Computed values

PBEsol run on BaGa6 (space group Cmcm) finished: volume = 21.4 Å³/atom
r2SCAN run on Ca2Pd3AgGa4 (space group P-4m2), +1% biaxial strain in the (001) plane finished: volume = 19.2 Å³/atom